According to GGA-PBEsol, orthorhombic Ta<sub>3</sub>SiC (Cmcm) has an electrical resistivity due to phonon scattering at 300 K along the least resistive direction of 22.07 micro-ohm cm, a ratio of the resistivity along the least conductive direction to that along the most conductive of 2.49, an electron-phonon resistivity at 77 K in the Ziman approximation of 5.15 micro-ohm cm, a phonon-limited (1/ρ)(dρ/dT) at T = 300 K of 0.391 % per K, an electron mean free time in the Drude model at 300 K of 9.4 fs and a ħω_p (PBEsol) of 3.86 eV.
According to r²SCAN, tetragonal YCu<sub>4</sub>Si<sub>2</sub> (P4<sub>2</sub>/mnm) (spin-orbit: if heavy) has an electrical resistivity due to phonon scattering at 300 K along the least resistive direction of 12.67 micro-ohm cm, a ratio of the resistivity along the least conductive direction to that along the most conductive of 2.04, a ρ<sub>ph</sub>(77 K) from Ziman's formula (r2SCAN, with any SOC correction) of 2.56 micro-ohm cm, a d ln ρ<sub>e</sub>-ph/dT at T = 300 K (r2SCAN, SOC-corrected where applicable) of 0.380 % per K, an electron transport relaxation time τ<sub>tr</sub> at 300 K (Drude model, r2SCAN, incl. any SOC correction) of 15.0 fs and a plasma frequency (r2SCAN, with any SOC correction) of 4.12 eV.
At the GGA-PBEsol level, rhombohedral Fe<sub>8</sub>Al<sub>3</sub> (R-3m) shows an electrical resistivity due to phonon scattering at 300 K along the least resistive direction of 25.97 micro-ohm cm, an average current spin polarisation with electron–phonon scattering alone of 58 %, an unsigned mean current spin polarisation with phonon scattering alone of 58 % and a highest spin polarisation of the phonon-limited conductivity along any direction of 65 %.
At the r²SCAN level, Nb9Mo7 (P4/mmm) (spin-orbit: if heavy) shows an electrical resistivity due to phonon scattering at 300 K along the least resistive direction of 6.28 micro-ohm cm, a ratio of the resistivity along the least conductive direction to that along the most conductive of 1.45, a ρ<sub>ph</sub>(77 K) from Ziman's formula (r2SCAN, with any SOC correction) of 0.89 micro-ohm cm, a d ln ρ<sub>e</sub>-ph/dT at T = 300 K (r2SCAN, SOC-corrected where applicable) of 0.373 % per K, an electron transport relaxation time τ<sub>tr</sub> at 300 K (Drude model, r2SCAN, incl. any SOC correction) of 12.9 fs and a plasma frequency (r2SCAN, with any SOC correction) of 7.38 eV.
At the GGA-PBEsol level, LaRuSi (P4/nmm) shows an electrical resistivity due to phonon scattering at 300 K along the least resistive direction of 34.05 micro-ohm cm, a ratio of the resistivity along the least conductive direction to that along the most conductive of 1.43, an electron-phonon resistivity at 77 K in the Ziman approximation of 7.78 micro-ohm cm, a phonon-limited (1/ρ)(dρ/dT) at T = 300 K of 0.358 % per K, an electron mean free time in the Drude model at 300 K of 8.9 fs and a ħω_p (PBEsol) of 3.58 eV.
According to GGA-PBEsol, V3PN (Cmcm) has an electrical resistivity due to phonon scattering at 300 K along the least resistive direction of 52.75 micro-ohm cm, a ratio of the resistivity along the least conductive direction to that along the most conductive of 1.96, an electron-phonon resistivity at 77 K in the Ziman approximation of 8.96 micro-ohm cm, a phonon-limited (1/ρ)(dρ/dT) at T = 300 K of 0.390 % per K, an electron mean free time in the Drude model at 300 K of 5.1 fs and a ħω_p (PBEsol) of 3.69 eV.
According to GGA-PBEsol, monoclinic Hf<sub>2</sub>ZrC<sub>2</sub> (C2/m) has an electrical resistivity due to phonon scattering at 300 K along the least resistive direction of 15.69 micro-ohm cm, a ratio of the resistivity along the least conductive direction to that along the most conductive of 1.81, an electron-phonon resistivity at 77 K in the Ziman approximation of 1.90 micro-ohm cm, a phonon-limited (1/ρ)(dρ/dT) at T = 300 K of 0.452 % per K, an electron mean free time in the Drude model at 300 K of 19.9 fs and a ħω_p (PBEsol) of 3.62 eV.
According to r²SCAN, Pr3Cu4Sn4 (Immm) has an electrical resistivity due to phonon scattering at 300 K along the least resistive direction of 16.73 micro-ohm cm.
At the GGA-PBEsol level, trigonal Ti<sub>3</sub>MoAl<sub>2</sub> (P-3m1) shows an electrical resistivity due to phonon scattering at 300 K along the least resistive direction of 59.23 micro-ohm cm, a ratio of the resistivity along the least conductive direction to that along the most conductive of 1.11, an electron-phonon resistivity at 77 K in the Ziman approximation of 7.46 micro-ohm cm, a phonon-limited (1/ρ)(dρ/dT) at T = 300 K of 0.381 % per K, an electron mean free time in the Drude model at 300 K of 31.3 fs and a ħω_p (PBEsol) of 1.60 eV.
According to GGA-PBEsol, hexagonal ZnTi<sub>2</sub>VN<sub>2</sub> (P6<sub>3</sub>/mmc) has an electrical resistivity due to phonon scattering at 300 K along the least resistive direction of 79.04 micro-ohm cm, a ratio of the resistivity along the least conductive direction to that along the most conductive of 1.01, an electron-phonon resistivity at 77 K in the Ziman approximation of 10.11 micro-ohm cm, a phonon-limited (1/ρ)(dρ/dT) at T = 300 K of 0.401 % per K, an electron mean free time in the Drude model at 300 K of 5.8 fs and a ħω_p (PBEsol) of 3.25 eV.
According to GGA-PBEsol, hexagonal SrGa<sub>2</sub> (P6/mmm) has an electrical resistivity due to phonon scattering at 300 K along the least resistive direction of 25.41 micro-ohm cm, a ratio of the resistivity along the least conductive direction to that along the most conductive of 2.29, an electron-phonon resistivity at 77 K in the Ziman approximation of 5.94 micro-ohm cm, a phonon-limited (1/ρ)(dρ/dT) at T = 300 K of 0.351 % per K, an electron mean free time in the Drude model at 300 K of 10.2 fs and a ħω_p (PBEsol) of 3.91 eV.
According to GGA-PBEsol, bcc Fe has an electrical resistivity due to phonon scattering at 300 K along the least resistive direction of 5.92 micro-ohm cm, an average current spin polarisation with electron–phonon scattering alone of 21 %, an unsigned mean current spin polarisation with phonon scattering alone of 21 % and a highest spin polarisation of the phonon-limited conductivity along any direction of 21 %.
At the GGA-PBEsol level, Mn6Co5Ga (Cmmm) shows an electrical resistivity due to phonon scattering at 300 K along the least resistive direction of 22.41 micro-ohm cm.
According to r²SCAN, monoclinic Ta<sub>2</sub>NiAs (P2<sub>1</sub>/m) has an electrical resistivity due to phonon scattering at 300 K along the least resistive direction of 29.41 micro-ohm cm.
At the GGA-PBEsol level, orthorhombic Y<sub>2</sub>InSe (Cmcm) shows an electrical resistivity due to phonon scattering at 300 K along the least resistive direction of 29.94 micro-ohm cm, a ratio of the resistivity along the least conductive direction to that along the most conductive of 2.13, an electron-phonon resistivity at 77 K in the Ziman approximation of 8.34 micro-ohm cm, a phonon-limited (1/ρ)(dρ/dT) at T = 300 K of 0.351 % per K, an electron mean free time in the Drude model at 300 K of 11.3 fs and a ħω_p (PBEsol) of 3.10 eV.
According to r²SCAN, rhombohedral Sr<sub>2</sub>N (R-3m) has an electrical resistivity due to phonon scattering at 300 K along the least resistive direction of 5.85 micro-ohm cm.